DFT results

Compound & Symmetry & System & Functional & Result \\
\hline
HfZr3O8 & R-3m & - & GGA-PBE & directionally averaged hole effective mass (harmonic mean) 0.716 m0 \\
aluminum monosulfide & - & sheet, cell parameters taken from AlSe & DFT-LDA & CBM depth below vacuum 3.68 eV \\
cubic V$_4$C$_3$N & Pm$\bar{3}$m & cell parameters taken from Ti$_4$C$_3$N & GGA-PBE & electronic density of states near the Fermi level (within about 0.2 eV) 0.714 states/eV per atom; largest local magnetic moment (spin contribution) 0.000 Bohr magnetons \\
tetragonal cesium cerium oxide (CsCeO$_2$) & P4/mmm & - & GGA-PBE & magnetic moment 0.21 μ_B/atom \\